DFT results

[ωB97X-D3(BJ)] gas-phase reaction RhH₂F₄ + H₂ → RhH₃F₃ + HF: H-H bond length (reacting bond, second reactant) = 0.76 Å, Mayer bond index of the reacting H–H bond of the second reactant = 1.00